{"compound": "slab model of the orthorhombic Pca21 HfO2 (101) surface (free-standing, 4 cation layers)", "system": "polar c axis, F⁻ adsorption on the positive face and F-for-O substitution on the negative face, 1 of each per 36 Å² surface cell", "method": "HSE06 on r2SCAN+rVV10 geometries", "remark": "not checked against measurements; the bare film is only metastable", "reaction energy per pair of surface charges added to the bare film, consuming HF and releasing H2O (negative = favorable) [eV]": -3.624, "ionisation potential shift relative to the clean slab (measured from the bulk valence band maximum, averaged over the two faces) [eV]": 1.19}